{"compound": "Ta5N6", "space_group": "No. 193", "system": "one C atom captured by the Ta monovacancy, the lowest of the inequivalent Ta sites, C next to 1 N, host N/Ta displaced off the lattice sites", "method": "r2SCAN", "remark": "the real crystal is probably full of vacancies, unlike this ideal one", "shortest C-N distance [Å]": 1.37, "distance of C from the nearest ideal N site (a vacated one) [Å]": 0.27, "distance of C from the nearest vacated Ta site [Å]": 2.2}